compound, symmetry, system, method, remark, ΔHf [eV per atom]
barium copper arsenide Ba2CuAs2, No. 36, -, PET-OMat-S (machine-learned potential), -, -0.8
yttrium copper silver selenide Y2CuAgSe4, No. 12, "ordering with C2/m symmetry, 0% of pairs unlike", r²SCAN, -, -1.4
zirconium tungsten molybdenum sulfide ZrWMo2S8, No. 187, -, r²SCAN+D3(BJ), -, -1.1
intermetallic CdCrRh2, No. 123, -, HSE06, "doubtful: a missing or small moment may come from starting with too little spin, or none", 0.2
yttrium manganese ruthenium germanide YMnRuGe2, No. 119, -, PBEsol, -, -0.6
KSc2Cl6, P-31m, -, r²SCAN, -, -2.3
intermetallic Hf3Sn, No. 63, -, PBEsol, -, -0.3
intermetallic MoGa, No. 221, -, rSCAN, doubtful: it includes the strain energy of another functional's geometry, 0.2
InAl4N4As, No. 82, -, PET-OMAD-S+D3(BJ) (machine-learned potential), -, -0.9
intermetallic PdCu2Al3, No. 123, -, MACE-MPA-0 (machine-learned potential), -, -0.4
intermetallic Hf3Co2Li3, No. 189, -, PBEsol, -, -0.1
intermetallic Ru4Pt3, No. 44, -, RPA@r²SCAN, doubtful: it includes the strain energy of another functional's geometry, 0.0